RuZnLaSrO6 [Pc] was studied in time-dependent r²SCAN, where its main peak of electron energy loss by TDDFT equals 31.0 eV.
Within r²SCAN+rVV10, WPb2O5 [P21/c] is found to have a formation energy of -1.89 eV/atom.
Sr3IrO6 [P21/c] was studied in r²SCAN, where its shear modulus equals 48 GPa and its Young's modulus equals 126 GPa.
SrLaMnSbO6 [Pc] was studied in HSE06, on the structure from r²SCAN+U, where its electronic permittivity in HSE06 equals 4.02.
Hf6PtC4 [C2/m] was studied in r²SCAN, where its volume equals 15.1 Å³/atom.
Within MPB, on r²SCAN with the gap of HSE06, GaZn2AgS4 [I-42m] is found to have a shortest wavelength at which a waveguide's dispersion is anomalous of 734 nm.
Within r²SCAN+rVV10, from the optical spectrum, Mo2Ti3 [I4/mmm] is found to have a plasma energy of the free electrons of 5.36 eV.
MgCrP2O7 [C2] was studied in HSE, where its theoretical least direct gap equals 4.23 eV, its density equals 3.41 g/cm³ and its energy above competing phases equals 15 meV/atom.
Within r²SCAN, Ga3Co2 [P-3m1] is found to have a spin polarisation of the current, negative for the minority spin of 43 %, a lowest plasma frequency of any direction of 4.10 eV, a highest plasma frequency of any direction of 5.04 eV, a resistivity times mean free path of 11.0 10⁻¹⁶ Ω m², a resistivity times mean free path, along the best axis of 9.6 10⁻¹⁶ Ω m² and a resistivity times mean free path, along the worst axis of 15.3 10⁻¹⁶ Ω m².
Nb2InO6 [C2/m] was studied in r²SCAN, from the optical spectrum, where its plasma energy of the free electrons equals 1.55 eV.
Within Boltzmann equation in r²SCAN, Zn4TeSe2S [I-42m] is found to have a ratio of the best direction's lattice thermal conductivity to the worst's at 300 K by the Boltzmann equation in r2SCAN of 1.03, a lattice thermal conductivity in its worst direction at 300 K by the Boltzmann equation in r2SCAN of 12.46 W/(m K), a mean width of the phonons, as a share of their frequency, in r2SCAN at 300 K of 1.2 % and a mean lattice thermal conductivity at 300 K by the Boltzmann equation in r2SCAN of 12.57 W/(m K).
Fe13Tc3(1 1 1) surface [Amm2] was studied in r²SCAN, where its surface energy equals 2.57 J/m2.
Within r²SCAN with independent particles and HSE06's gap, at long wavelengths, tetragonal strontium magnesium tungstate (gap: own, wavelength: 532, thickness: 500) is found to have a long-wave refractive index by independent particles of 2.03 and a long-wave birefringence by independent particles of 0.007.
barium zinc tungstate [Fm-3m] was studied in AMSET without the carriers' screening of phonons (r²SCAN's bands fitted to HSE06's, with spin-orbit coupling), where its share of polar phonons in the pure crystal's scattering of electrons at 600 K equals 100 %, its ratio of the best axis's peak power factor with electrons at 600 K by AMSET to the worst axis's at that doping equals 1.0, its peak power factor with electrons at 600 K by AMSET along the best axis equals 3.3 μW/(cm K²), its conductivity with 10¹⁹ electrons per cm³ at 600 K by AMSET equals 2 S/cm and its mobility with 10¹⁹ electrons per cm³ at 600 K by AMSET equals 2 cm²/(V s).
nickel orthosilicate [Fd-3m] was studied in Boltzmann equation in the hybrid HSE06 (remark: without scattering by spins), where its ratio of the best direction's lattice thermal conductivity to the worst's at 300 K by the Boltzmann equation in HSE06 equals 1.00, its lattice thermal conductivity in its worst direction at 300 K by the Boltzmann equation in HSE06 equals 26.12 W/(m K) and its mean lattice thermal conductivity in HSE06 at 300 K equals 26.1 W/(m K).
Within Boltzmann equation in r²SCAN+U, Zn3CoFe8O16 [P-4m2] (remark: without scattering by spins) is found to have a ratio of the best direction's lattice thermal conductivity to the worst's at 300 K by the Boltzmann equation in r2SCAN+U of 1.00, a lattice thermal conductivity in its worst direction at 300 K by the Boltzmann equation in r2SCAN+U of 19.70 W/(m K) and a mean lattice thermal conductivity in r2SCAN+U at 300 K of 19.7 W/(m K).
Within r²SCAN+U, SrZnV2O7 [P21/c] is found to have a density of 4.16 g/cm³ and an energy above competing phases of 16 meV/atom.
PdTeSe [P3m1] was studied in rev-vdW-DF2, where its volume equals 22.2 Å³/atom.
Al2BiP [I-42d] (temperature: 300, mass of: Bi, mass: 121.8) was studied in Boltzmann equation in r²SCAN+rVV10, with Bi's mass set to 121.8, where its share of the lattice thermal conductivity that is tunnelling between modes at 300 K by the Boltzmann equation in r2SCAN, with one element's mass changed equals 0.56 %, its share of the heat-carrying phonons' scattering that is by four-phonon collisions at 300 K by the Boltzmann equation in r2SCAN, with one element's mass changed equals 8.0 %, its free path beyond which half of the heat is carried at 300 K by the Boltzmann equation in r2SCAN, with one element's mass changed equals 506.4 nm, its lattice thermal conductivity along a at 300 K by the Boltzmann equation in r2SCAN, with one element's mass changed equals 25.50 W/(m K), its lattice thermal conductivity along b at 300 K by the Boltzmann equation in r2SCAN, with one element's mass changed equals 25.50 W/(m K) and its lattice thermal conductivity along c at 300 K by the Boltzmann equation in r2SCAN, with one element's mass changed equals 22.20 W/(m K).
Within r²SCAN+rVV10, orthorhombic calcium bismuth tantalate is found to have a density of 8.73 g/cm³, an energy above competing phases of -31 meV/atom and a cohesive energy of 6.21 eV/atom.
LaNa3O3 [Pm-3m] was studied in r²SCANh, where its electronic permittivity equals 3.17, its lowest optical vibration at Γ equals 131 cm⁻¹ and its highest vibration at Γ, with the longitudinal shift equals 535 cm⁻¹.
Within r²SCAN, Sc5Mg4 [I4/mmm] is found to have a formation energy of 0.01 eV/atom.
FeMoSi [Pnma] was studied in r²SCAN, from the optical spectrum, where its plasma energy of the free electrons equals 2.03 eV.
Within r²SCAN, Zn4Al [R-3m] is found to have a net magnetic moment of 0.00 μB/atom.
In the lab, CoNb2O6 (Pbcn) shows a density of 5.56 g/cm³. Within r²SCAN+U, CoNb2O6 [Pbcn] is found to have a density of 5.52 g/cm³ and an energy above competing phases of -46 meV/atom.
The (211) surface of zinc-blende CdS [F-43m] was studied in r²SCAN+rVV10, where its surface energy equals 0.75 J/m2.
InTi3H [Pm-3m] was studied in r²SCAN, where its density equals 5.92 g/cm³, its energy above competing phases equals -16 meV/atom, its cohesive energy equals 4.09 eV/atom and its states at Fermi level equals 0.86 per eV per atom.
Within r²SCAN, MnK2Te2 [Ibam] is found to have a shear modulus of 8 GPa and a Young's modulus of 22 GPa.
PtPd5Sr4P6 [Immm] was studied in the Boltzmann equation for a metal (r²SCAN, scaled by Ziman's formula, with PBEsol's spin-orbit correction), where its phonon-limited resistivity at 77 K by Ziman's formula in r2SCAN, with any correction for spin-orbit coupling equals 11.66 μΩ cm.
Within G₀W₀@r²SCAN, before the exciton, indium titanate [Pnma] is found to have a theoretical band gap by G0W0, before the exciton of 3.87 eV.
As2TeS2 [R-3m] was studied in HSE06 with spin-orbit coupling, where its theoretical band gap equals 0.92 eV.
Within r²SCANh, of the electrons alone, at long wavelengths, Sc4As2O9 [P1] is found to have a birefringence of 0.105 and a refractive index of 1.934.